compound, system, functional, remark, transition level above valence band of GaN (0/-1) [eV], transition level above valence band of GaN (-1/-2) [eV]
interstitial O near the interface of SiO2 on the polar faces of GaN, "0.2 Å into the GaN from interface 1, the Ga face, (0001), of GaN against SiO2, bonded to 2 Ga + 1 N at charge +2, bonded to 3 Ga at charge -2", HISS, one site in one model; a metastable level in HSE06; the same calculation in HSE06 missed its lab check, 3.04, 2.53